In3Bi3Se7S (R3m)
functional: DFT-PBEsol
volume per atom: 29.5 Å³ per atom

Rb2NaNF6 (Fm-3m, #225), in the Cs2NaNF6 lattice
functional: DFT-HSE06
remark: doubtful
directionally averaged hole effective mass (harmonic mean): 6.683 m₀

LaMnNP (P4/nmm), spins alternating (001) planes
functional: TM
net magnetic moment μ: 0.00 μ_B/atom

lithium tantalum bismuth oxide Li2TaBiO6 (R3, #146)
functional: DFT-PBEsol
refractive index at a wavelength of 193 nm: 1.682
extinction coefficient k at 193 nm: 1.212
isotropically averaged refractive index n(λ → ∞): 2.482